amorphous InGaZnO4 cooled from the melt at 270 K/ps, O atom (bonded to 1 In, 2 Ga and 1 Zn; 2.90 Å from the defect) at interstitial H (charge +1; as a hydroxyl; nearest metals Ga at 2.4 Å, Zn at 2.6 Å, Ga at 2.6 Å, In at 2.7 Å and In at 2.7 Å) by DFT (r2SCAN) (remark: such values missed their lab check; a learned potential made the glass) → ¹⁷O quadrupole coupling constant (C_Q) -3.01 MHz, quadrupole asymmetry parameter η 0.88